Calculated properties

Calculations on a pair of neutral As and Hg atoms in vacuum (lowest-energy electronic solution found, vs. two non-interacting atoms) with scalar-relativistic Hartree-Fock (remark: not checked against measurements) yield a pair interaction energy at an interatomic distance of 1.4 Å of 38.49 eV, a pair interaction energy at an interatomic distance of 1.5 Å of 25.59 eV, a pair interaction energy at an interatomic distance of 1.6 Å of 17.20 eV, a pair interaction energy at an interatomic distance of 1.8 Å of 8.069 eV, a pair interaction energy at an interatomic distance of 2 Å of 3.875 eV and a pair interaction energy at an interatomic distance of 2.2 Å of 1.841 eV.
With r2SCAN+rVV10//rev-vdW-DF2, we obtain for the elementary step *N2H4 → *NH2NH + *H on Ir(111) in the presence of 1.9 adsorbed MeCp per nm² (A = 1.61 nm²) (remark: the same calculation in rev-vdW-DF2 missed its lab check on clean surfaces' barriers; the clean surface's cell may differ in width) a coverage-induced shift of the transition-state energy from its clean-surface value, both relative to the gas phase of 0.56 eV.
With PBEsol (partly with r2SCAN force constants) + T-matrix and Boltzmann transport, we obtain for B on N's site in wurtzite AlN (P63mc) (charge -2, no free-carrier scattering, 1e20 defects/cm³, 300 K, relaxation-time approximation) (remark: the same calculation in r2SCAN missed its lab check on dopants that give free carriers; the defect's scattering is probably a little low; the change in the bonds probably reaches beyond the atoms calculated) a frequency below which phonons carry 50% of the heat of 4.2 THz and a Λ_ph at 50% cumulative κ_ph of 210 nm.
With PBE0-D3(BJ)//ωB97X-D3(BJ), we obtain for the gas-phase dissociative ionization e⁻ + TaF5(PMe3) → TaF5 + PMe3⁺ + 2 e⁻ (remark: not checked against measurements) a 0 K thermochemical threshold energy of 8.87 eV.
Calculations on the recoil ejection of C from the surface of clean TiC(100) (outermost C atom with 5 C-Ti bonds to the surface, recoil along the outward surface normal, 0.75 nm² cell, 0 K) with r2SCAN molecular dynamics (remark: not checked against measurements) yield a threshold recoil energy of 9.33 eV and a threshold recoil energy normalized to the frozen-atom removal energy of 1.04.
With r2SCAN on r2SCAN+rVV10 geometries, we obtain for the reaction Si-O + HF → Si-F + H-O of one molecule with one Si-O bond in amorphous Si2N2O (at one 1.61 Å bond picked as typical, with the attacked Si bonded to 3 O and 1 N, and the leaving O to 2 Si at an angle of 122° to the bond) (remark: the same calculation in r2SCAN+rVV10 missed its lab check on reaction energies; a learned potential made the glass; the attacked bond doesn't fully break) a reaction energy relative to the gas-phase molecule and the pristine glass (negative = exothermic) of 1.05 eV.
Calculations on a Ga atom (bonded to 5 O at 1.86 to 2.11 Å) in amorphous oxide with a metal composition of In:Ga:Zn = 2:1:1 (melt-quench model no. 2, without defects) with r2SCAN with semicore states (remark: such values missed their lab check; a learned potential made the glass) yield a ⁷¹Ga QCC (C_Q) of -16.8 MHz.
Calculations on the gas-phase reaction AlCl3(NHMe2) → AlCl3 + HNMe2 with a collision-limit estimate on ωB97M-V//PBE0-D3(BJ) (remark: not checked against measurements) yield an upper-bound log10 k(p→∞) at 200 °C, with k in s⁻¹ of -1.5, an upper-bound log10 k(p→∞) at 300 °C, with k in s⁻¹ of 2.0 and an upper-bound log10 k(p→∞) at 400 °C, with k in s⁻¹ of 4.5.